Calculated properties

pentamolybdenum trisilicide in I4/mcm, W5Si3 prototype, fully relaxed shear in the (110)[1-11] slip system by DFT (r2SCAN) => d(Mo–Si) of the most stretched bond at shear strain γ = 0% 2.528 angstrom, d(Mo–Si) of the most stretched bond at shear strain γ = 1.4% 2.541 angstrom, d(Mo–Si) of the most stretched bond at shear strain γ = 3.5% 2.563 angstrom, d(Mo–Si) of the most stretched bond at shear strain γ = 7% 2.605 angstrom, d(Mo–Si) of the most stretched bond at shear strain γ = 10.5% 2.653 angstrom, d(Mo–Si) of the most stretched bond at shear strain γ = 14% 2.710 angstrom